{"formula": "Sc2Rh4Ag2B", "sg": "No. 139", "xc": "DFT-r2SCAN", "elastic constant C33 [GPa]": 247.4, "elastic constant C44 [GPa]": 56.74, "isotropic Poisson ratio (VRH)": 0.335, "isotropic aggregate VP [km/s]": 5.295, "polycrystalline shear wave velocity [km/s]": 2.638, "ΘD (elastic) [K]": 358.5}
{"formula": "Zr2TiNbN4", "sg": "No. 187", "xc": "DFT-PBEsol", "elastic constant C33 [GPa]": 581.8, "elastic constant C44 [GPa]": 116.1, "isotropic Poisson ratio (VRH)": 0.272, "isotropic aggregate VP [km/s]": 8.197, "polycrystalline shear wave velocity [km/s]": 4.588, "ΘD (elastic) [K]": 687.7}
{"formula": "Ta4V5WC5", "sg": "No. 156", "xc": "DFT-PBEsol", "elastic constant C33 [GPa]": 489.0, "elastic constant C44 [GPa]": 104.0, "isotropic Poisson ratio (VRH)": 0.267}
{"formula": "Lu3Au5", "sg": "P-62m", "xc": "DFT-r2SCAN", "elastic constant C33 [GPa]": 140.2, "elastic constant C44 [GPa]": 42.85, "highest zone-center phonon frequency of the computed cell [cm⁻¹]": 135.6, "isotropic Poisson ratio (VRH)": 0.338, "isotropic aggregate VP [km/s]": 3.302, "polycrystalline shear wave velocity [km/s]": 1.633}
{"formula": "La3NiAl5", "sg": "No. 189", "xc": "DFT-HSE06", "elastic constant C33 [GPa]": 107.1, "elastic constant C44 [GPa]": 68.45, "isotropic Poisson ratio (VRH)": 0.239}
{"formula": "Ru2CoAl3", "sg": "No. 139", "xc": "DFT-PBEsol", "elastic constant C33 [GPa]": 344.9, "elastic constant C44 [GPa]": 134.9, "isotropic Poisson ratio (VRH)": 0.262}
{"formula": "Y2Ir3Rh", "sg": "No. 166", "xc": "DFT-r2SCAN", "elastic constant C33 [GPa]": 327.7, "elastic constant C44 [GPa]": 77.82, "isotropic Poisson ratio (VRH)": 0.316, "isotropic aggregate VP [km/s]": 4.851, "polycrystalline shear wave velocity [km/s]": 2.516, "ΘD (elastic) [K]": 321.3}
{"formula": "Ta6NbCo6", "sg": "R-3m", "xc": "DFT-PBEsol", "elastic constant C33 [GPa]": 422.6, "elastic constant C44 [GPa]": 85.67, "isotropic Poisson ratio (VRH)": 0.300, "isotropic aggregate VP [km/s]": 5.314, "polycrystalline shear wave velocity [km/s]": 2.842, "ΘD (elastic) [K]": 393.6}
{"formula": "Ca4Zn2Al", "sg": "No. 166", "xc": "DFT (LDA)", "elastic constant C33 [GPa]": 68.34, "elastic constant C44 [GPa]": 22.43, "isotropic Poisson ratio (VRH)": 0.282, "isotropic aggregate VP [km/s]": 4.478, "polycrystalline shear wave velocity [km/s]": 2.469, "ΘD (elastic) [K]": 279.4}
{"formula": "Mg3Pd2Ag3", "sg": "No. 189", "xc": "DFT-PBEsol", "elastic constant C33 [GPa]": 104.0, "elastic constant C44 [GPa]": 38.29, "isotropic Poisson ratio (VRH)": 0.337, "isotropic aggregate VP [km/s]": 4.218, "polycrystalline shear wave velocity [km/s]": 2.092, "ΘD (elastic) [K]": 273.0}
{"formula": "HfTa2Ge2", "sg": "No. 127", "xc": "DFT-r2SCAN", "elastic constant C33 [GPa]": 296.1, "elastic constant C44 [GPa]": 119.2, "isotropic Poisson ratio (VRH)": 0.254, "isotropic aggregate VP [km/s]": 4.965, "polycrystalline shear wave velocity [km/s]": 2.851, "ΘD (elastic) [K]": 366.1}
{"formula": "ZrNb2MoN4", "sg": "P3m1", "xc": "DFT-PBEsol", "elastic constant C33 [GPa]": 587.7, "elastic constant C44 [GPa]": 132.2, "isotropic Poisson ratio (VRH)": 0.289, "isotropic aggregate VP [km/s]": 7.961, "polycrystalline shear wave velocity [km/s]": 4.333, "ΘD (elastic) [K]": 655.8}
{"formula": "Y3CuGa2Al3", "sg": "No. 189", "xc": "DFT-PBEsol", "elastic constant C33 [GPa]": 151.6, "elastic constant C44 [GPa]": 89.26, "isotropic Poisson ratio (VRH)": 0.221, "isotropic aggregate VP [km/s]": 5.631, "polycrystalline shear wave velocity [km/s]": 3.369, "ΘD (elastic) [K]": 413.9}
{"formula": "Sc2Pd2Sn", "sg": "No. 127", "xc": "DFT-PBEsol", "elastic constant C33 [GPa]": 137.9, "elastic constant C44 [GPa]": 45.33, "isotropic Poisson ratio (VRH)": 0.348, "isotropic aggregate VP [km/s]": 4.678, "polycrystalline shear wave velocity [km/s]": 2.261, "ΘD (elastic) [K]": 286.2}
{"formula": "Rb5CuSb2", "sg": "No. 166", "xc": "DFT-PBEsol", "elastic constant C33 [GPa]": 40.07, "elastic constant C44 [GPa]": 2.01, "isotropic Poisson ratio (VRH)": 0.349, "isotropic aggregate VP [km/s]": 2.375, "polycrystalline shear wave velocity [km/s]": 1.144, "ΘD (elastic) [K]": 113.1}
{"formula": "Ta4WMn5", "sg": "No. 123", "xc": "DFT-PBEsol", "elastic constant C33 [GPa]": 489.6, "elastic constant C44 [GPa]": 90.15, "isotropic Poisson ratio (VRH)": 0.313, "isotropic aggregate VP [km/s]": 5.421, "polycrystalline shear wave velocity [km/s]": 2.828, "ΘD (elastic) [K]": 393.9}